formula & space group & functional & remark & result \\
\hline
TaLuCa2O6 & P21/c & r2SCAN & - & electron effective mass for density of states calculations 1.0 mₑ; effective conduction band density of states (300 K) 2.7e+19 cm⁻³; energy separation to the next conduction band 0.07 eV; hole effective mass mh* 2.2 mₑ; mdh* 3.8 mₑ; hole effective density of states (Nv) at 300 K 1.8e+20 cm⁻³ \\
V2TiSrO8 & C2/m & r2SCAN & - & effective electron mass in the b direction 0.73 mₑ; electron effective mass perpendicular to the bc plane 1.2 mₑ; electron effective mass me* along the c direction 7.7 mₑ \\
In2ZnF4 & I4/mmm & r2SCAN with spin–orbit coupling & - & valence-band spin splitting 0.00 meV; linear-in-k valence-band spin-splitting parameter 0.00 eV Å; conduction-band spin splitting 0.00 meV; coefficient α of the linear-in-k spin splitting in the conduction band 0.00 eV Å \\
AlCuTi6 & P-6m2 & r2SCAN & - & Bader volume averaged over Ti sites 14.5 Å3; Bader volume averaged over Cu sites 20.8 Å3; Bader volume averaged over Al sites 21.9 Å3 \\
Ni2ZrHf & Amm2 & r2SCAN & - & width of the hyperbolic frequency range 0.00 eV; mean ε2 over 800–2500 nm (interband only, no Drude term) 45 \\
Mn5Sc2B4 & Fmmm & r2SCAN & - & atomic volume 11.5 A^3/atom \\
PtRh2Mg3Y3 & P-62m & r2SCAN & - & dNN(Mg–Pt) 2.70 angstrom; dNN(Mg–Rh) 2.81 angstrom; dNN(Y–Rh) 2.99 angstrom \\
GaHg2AgTe4 & I-42m & r2SCAN+rVV10 & - & number of 4p electrons per gallium atom in filled states 1.9; number of 5s electrons per tellurium atom in filled states 1.8; tellurium 5s band centre (filled states only, valence band top at zero) -11.34 eV; number of 5p electrons per tellurium atom in filled states 4.6; tellurium 5p band centre (filled states only, valence band top at zero) -2.61 eV \\
RbLaZnSe3 & Cmcm & r2SCAN+rVV10 & - & magnitude of CQ(La) 29.8 MHz; highest zero-field quadrupole resonance frequency of the La nuclei 6.37 MHz; Vzz(Zn) -4.62 ×10²¹ V/m²; zinc electric field gradient (EFG) asymmetry parameter 0.17; magnitude of CQ(Zn) 13.6 MHz; highest zero-field quadrupole resonance frequency of the Zn nuclei 4.06 MHz \\
NiAlCrO4 & P41 & HSE06 & - & calculated band gap 3.92 eV \\
MoIn2O6 & P42/mnm & r2SCAN shifted to the HSE06 gap & - & index of refraction at 589 nm for light polarized perpendicular to the c-axis 2.45; refractive index nc at 589 nm 2.55 \\
ReFeF6 & C2/m & r2SCAN+U & - & unsigned on-site spin magnetic moment (Fe, w/ SOC) 3.48 Bohr magnetons; unsigned on-site spin magnetic moment (Re, w/ SOC) 1.43 Bohr magnetons; net μ_spin (SOC) 1.06 μB per formula unit \\
RbCrUO9N & P21/c & r2SCAN & - & hole effective mass along the b axis 6.5 mₑ; valence-band hole effective mass at an angle of 2° to c 6.8 mₑ; hole effective mass at 2° from the normal to the bc plane 34 mₑ \\
C12H16CaCl2N4O4 & C2/c & r2SCAN+rVV10 & - & mean Bader charge on calcium atoms 1.67 e; mean Bader charge on carbon atoms 0.43 e; mean Bader charge on oxygen atoms -1.28 e; mean Bader charge on nitrogen atoms -1.33 e; mean Bader charge on hydrogen atoms 0.32 e; mean Bader charge on chlorine atoms -0.78 e \\
Ba4Te3Br2 & C2/m & r2SCAN+rVV10 & - & me* 0.61 mₑ \\
GaRuSc2 & P4/mmm & r2SCAN & - & optical absorption per unit volume of a small spherical particle in water between 400 and 700 nm 14 μm²/μm³; optical absorption per unit volume of a small spherical particle in water between 700 and 1350 nm 5.7 μm²/μm³ \\
K3Ni2PaO6 & C2/m & r2SCAN+U & - & hole effective density of states (Nv) at 300 K 1.8e+20 cm⁻³; energy separation to the next valence band of the same spin 0.03 eV; ΔE to VB top of opposite spin 0.29 eV \\
IrRuMg4La2 & Amm2 & r2SCAN & - & Vzz(Ru) 12.4 ×10²¹ V/m²; ruthenium electric field gradient (EFG) asymmetry parameter 0.34; magnitude of CQ(Ru) 138 MHz; highest zero-field quadrupole resonance frequency of the Ru nuclei 40.6 MHz \\
Ga2Mg3Ba & Immm & r2SCAN & - & bulk resistivity times mean free path along the axis where the product is largest 34.3 ×10⁻¹⁶ Ω m² \\
BaBi6O4(AsO4)4 & P-1 & r2SCAN & - & atomic volume 15.0 A^3/atom \\
Pd5Y2Si2 & P4/mmm & r2SCAN & - & dNN(Si–Si) 2.34 angstrom; dNN(Pd–Si) 2.41 angstrom; dNN(Y–Pd) 2.93 angstrom; dNN(Y–Si) 3.15 angstrom \\
AlMgLiF6 & P321 & r2SCAN & - & modulus of rigidity 50.3 GPa; elastic modulus 126 GPa; Poisson's ratio 0.26; calculated density 3.19 g/cc; bulk modulus 86.0 GPa; universal anisotropy factor AU 0.17 \\
Ti3VGa2N2 & P3m1 & r2SCAN & metallic, and in good metals electrons carry most of the heat & Pugh's ratio B/G 1.39; longitudinal elastic wave velocity (vl) 7.48 km/s; transverse acoustic velocity 4.53 km/s; average sound speed v_avg 5.01 km/s; Debye temperature 641 K; minimum lattice thermal conductivity κ_min 1.7 W/(m·K) \\
C26H18Br2N2Ni & P-1 & r2SCAN+rVV10 & - & dNN(H–C) 1.08 angstrom; dNN(N–C) 1.16 angstrom; dNN(C–C) 1.38 angstrom; dNN(Ni–C) 1.81 angstrom; dNN(Ni–Br) 2.31 angstrom \\
AlPtRhTi & I-4m2 & r2SCAN & - & Vzz(Al) 0.41 ×10²¹ V/m²; aluminum electric field gradient (EFG) asymmetry parameter 0.00; magnitude of CQ(Al) 1.44 MHz; highest zero-field quadrupole resonance frequency of the Al nuclei 0.431 MHz \\
AuPd2Fe & P4/mmm & r2SCAN & - & optical absorption per unit volume of a small spherical particle in water between 400 and 700 nm 13 μm²/μm³; optical absorption per unit volume of a small spherical particle in water between 700 and 1350 nm 2.5 μm²/μm³ \\
SnMnK2Br6 & R-3 & r2SCAN+U+rVV10 & - & net magnetization 0.00 Bohr magnetons per atom \\
SmP3O9 & C2221 & HSE06 & 4f levels left out & calculated direct band gap 7.53 eV \\
Ca2PdSi3 & Fmmm & r2SCAN & - & unscreened free-electron (Drude) plasma energy 3.27 eV; minimum unscreened plasma energy over polarizations 2.21 eV; energy of the lowest plasmon mode 14.28 eV; αs (opaque sample) 56 %; fraction of daylight transmitted by a 10-nm-thick film 35 %; width of the hyperbolic frequency range 0.00 eV \\
C7H6N4O4 & P-1 & r2SCAN with spin–orbit coupling & - & valence-band spin splitting 0.00 meV; linear-in-k valence-band spin-splitting parameter 0.00 eV Å; conduction-band spin splitting 0.00 meV; coefficient α of the linear-in-k spin splitting in the conduction band 0.00 eV Å \\
IrNi2Y2 & C2/c & r2SCAN & - & Bader volume averaged over Y sites 15.1 Å3; Bader volume averaged over Ni sites 16.5 Å3; Bader volume averaged over Ir sites 26.1 Å3 \\
Zr3Te4 & C2/m & r2SCAN+rVV10 & - & ε″ (interband, 0.5 eV) 34; ε″ (interband, 0.75 eV) 38; ε″ (interband, 1 eV) 21; ε″ (interband, 1.25 eV) 11; ε″ (interband, 1.5 eV) 7.7; ε″ (interband, 2 eV) 7.1 \\